Calculated properties

r²SCAN+rVV10 gives HfCl4 adsorbed on hydroxylated rutile SnO2(110), with 4.7 terminal OH and 4.7 bridging OH per nm² (coverage 0.78 per nm², intact) (remark: not checked against measurements; depends on the slab's thickness) an Ead (negative values indicate attraction to the surface) of -1.91 eV.

rev-vdW-DF2//r²SCAN+rVV10 gives atomic H adsorbed on β-Si3N4(0001) with 6.0 Si-H and 6.0 NH per nm² (coverage 0.67 per nm²) (remark: not checked against measurements) an Ead (negative values indicate attraction to the surface) of -0.15 eV and a ΔE_ads relative to ½ H2(g) of 2.28 eV.

optB88-vdW//rev-vdW-DF2 gives AlHF2 adsorbed on Al/Ir-terminated IrAl(110) (remark: the same calculation in rev-vdW-DF2 missed its lab check; a bond is so stretched that an adsorbate may be little more than its pieces) an adsorption energy, with more negative values meaning stronger binding of -2.98 eV and a formation energy, ΔE_form, using solid Al, HF gas and H2 gas as references of -5.47 eV.

rev-vdW-DF2 gives benzaldehyde adsorbed on bare Mo(110) (coverage 0.89 per nm², intact) (remark: the same calculation in r2SCAN+rVV10 missed its lab check) an Ead (negative values indicate attraction to the surface) of -4.22 eV.

HSE06-D3//r²SCAN+rVV10 predicts that AlMe3 adsorbed on α-cristobalite SiO2(101) with 4.9 single silanols per nm² (coverage 0.61 per nm², intact) (remark: the same calculation in r2SCAN+rVV10 missed its lab check; counts from the monomer, though the vapour can be largely dimers) has an Ead (negative values indicate attraction to the surface) of -1.16 eV.

rev-vdW-DF2 predicts that adsorbed ethanol on the bare (111) surface of palladium (coverage 0.95 per nm², intact) (remark: the same calculation in r2SCAN+rVV10 missed its lab check) has an Ead (negative values indicate attraction to the surface) of -0.65 eV.

rev-vdW-DF2 gives Ni(tmeda)Cl2 adsorbed on Al/Ni-terminated NiAl(110) precovered with 6.1 Cl per nm² (1.64 nm² cell, tmeda: tetramethylethylenediamine) (remark: this method missed its lab check on clean surfaces; the search may have missed a lower arrangement of the layer) an adsorption energy, with more negative values meaning stronger binding of -1.84 eV and a coverage-induced change in adsorption energy from the clean surface (positive if weaker) of -0.22 eV.

RPBE predicts that MeSH adsorbed on bare W(110) (coverage 0.88 per nm², intact) (remark: the same calculation in r2SCAN+rVV10 missed its lab check; at best metastable, as a reacted form is lower in r2SCAN+rVV10) has an Ead (negative values indicate attraction to the surface) of -0.96 eV.

rev-vdW-DF2 gives N2 adsorbed on the (010) surface of NiSi with mixed Ni/Si termination (lattice parameters b < a < c) (remark: this method missed its lab check) an adsorption energy, with more negative values meaning stronger binding of -0.34 eV and an energy of formation from NH3(g) and H2(g) of 1.34 eV.

optB88-vdW//rev-vdW-DF2 gives Al(CH3)3 on the Al-terminated (001) surface of θ-phase CuAl2 (remark: the same calculation in rev-vdW-DF2 missed its lab check) an adsorption energy, with more negative values meaning stronger binding of -1.03 eV and a formation energy, ΔE_form, using solid Al, CH4 gas and H2 gas as references of 0.79 eV.

optB88-vdW//rev-vdW-DF2 predicts that adsorbed CH3CH2CH3 on the Ru/Si-terminated (110) surface of CsCl-type RuSi (remark: the same calculation in rev-vdW-DF2 missed its lab check) has an adsorption energy, with more negative values meaning stronger binding of -0.43 eV and an energy of formation from CH4(g) and H2(g) of 0.91 eV.

RPBE-D3//r²SCAN+rVV10 predicts that SiI4 on H-terminated Si0.5Ge0.5(100)-(2×1), with one H per dimer atom (coverage 0.82 per nm², intact) (remark: not checked against measurements; one random arrangement of the alloy) has an Ead (negative values indicate attraction to the surface) of -0.54 eV.